Al5AsPSb3 (#160) by PET-OMat-S (machine-learned potential) (remark: without LO-TO splitting) → highest phonon wavenumber at q = 0 (without LO–TO splitting) 412 cm⁻¹